barite (barium sulfate), (001)-oriented surface, 10.7 Å thick film
functional: r2SCAN+D3(BJ)
surface energy per unit area: 0.5 J m-2

MgLaIr2Ge2 [P-3m1], (10-10) surface, 11.2 Å film
functional: PBEsol
surface energy per unit area: 1.7 J m-2

γ-MnO2 [C2/m], (001) surface, 15.0 Å film
functional: PBEsol
remark: not the ground state
surface energy per unit area: 0.8 J m-2

Ge4 Ir1 Pt1(110) [I4_1/amd], 6.3 Å thick film
functional: PBEsol
surface energy per unit area: 1.1 J m-2

Fe6Ge2P [P-62m], (10-10) surface, 21.8 Å film
functional: HSE06
remark: doubtful: it includes the strain energy of another functional's geometry
surface energy per unit area: 1.2 J m-2

Au1 Li1 P2(010) [C2/m], 4.8 Å thick film
functional: PET-OMat-S (machine-learned potential)
surface energy per unit area: 0.3 J m-2

Al2WO6 [P-31m], (11-20) surface, 7.2 Å film
functional: PET-OMAD-S (machine-learned potential)
remark: doubtful: the cell's symmetry or starting geometry may have kept it from a lower structure
surface energy per unit area: 1.5 J m-2

Co4 Ge4 Sc1 Sn2(001) [I-42m], 8.3 Å thick film
functional: r2SCAN
surface energy per unit area: 1.3 J m-2

Fe2 Ni2 Pd1 Pt1(101) [P4/mmm], 7.7 Å thick film
functional: HSE06
remark: doubtful: it includes the strain energy of another functional's geometry
surface energy per unit area: 1.8 J m-2

Al2 Co1 Ni2 Ti1(010) [Cmmm], 6.2 Å thick film
functional: HSE06
remark: doubtful: it includes the strain energy of another functional's geometry
surface energy per unit area: 1.6 J m-2

PdAu [Pmma], (100) surface, 4.7 Å film
functional: r2SCAN+SOC
remark: doubtful: it includes the strain energy of another functional's geometry
surface energy per unit area: 1.2 J m-2

Au1 Ni2 Sn1(101) [I4/mmm], 13.2 Å thick film
functional: PET-OMat-S (machine-learned potential)
surface energy per unit area: 0.9 J m-2

Cu3 In1 O2(110) [Cmce], 11.4 Å thick film
functional: r2SCAN
surface energy per unit area: 0.6 J m-2

Y4Ag2ZnAl [R-3m], (10-10) surface, 7.3 Å film
functional: r2SCAN+SOC
remark: doubtful: it includes the strain energy of another functional's geometry
surface energy per unit area: 1.3 J m-2

P1 Sr2(001) [Fd-3m], 12.5 Å thick film
functional: MS-PBEl
remark: doubtful: it includes the strain energy of another functional's geometry
surface energy per unit area: 0.4 J m-2

La1 Mg1 Sn1(100) [P4/nmm], 9.2 Å thick film
functional: HSE06
remark: doubtful: it includes the strain energy of another functional's geometry
surface energy per unit area: 1.0 J m-2

Ba2SnGe [Amm2], (010) surface, 10.3 Å film
functional: MACE-MPA-0 (machine-learned potential)
surface energy per unit area: 0.6 J m-2

Hf1 Nb2 Si2 Zr1(100) [I4mm], 3.8 Å thick film
functional: HSE06
remark: doubtful: it includes the strain energy of another functional's geometry
surface energy per unit area: 2.5 J m-2

fluorite-type PtSn2(110) [Fm-3m], 4.6 Å thick film
functional: LDA
remark: doubtful: it includes the strain energy of another functional's geometry
surface energy per unit area: 0.9 J m-2

SrRuIrGa2 [I-4m2], (100) surface, 6.4 Å film
functional: PBEsol
surface energy per unit area: 1.6 J m-2

ordered Mg0.5Hg0.5Te(100) [Pmn2_1], 9.2 Å thick film
functional: SCAN+rVV10
remark: doubtful: it includes the strain energy of another functional's geometry
surface energy per unit area: 0.3 J m-2

Au4 Ca1 Cd2(100) [I4/mmm], 7.1 Å thick film
functional: PBEsol
surface energy per unit area: 1.1 J m-2

zinc diarsenide(001) [P4_32_12], 14.5 Å thick film
functional: r2SCAN
surface energy per unit area: 0.4 J m-2

Ge1 Sc3 Te2(010) [Fddd], 8.5 Å thick film
functional: SevenNet-l3i5 (machine-learned potential)
surface energy per unit area: 0.4 J m-2